Calculated properties

C₂₆H₁₀F₂N₄S₂ [P1̄, no. 2] | HSE06+D3 | maximum first-shell H–neighbour separation r_max 1.083 Å
Ga₂Al₄N₃As₃ [P3m1, no. 156] | DFT-PBEsol | cell volume per atom 16.2 Å^3/atom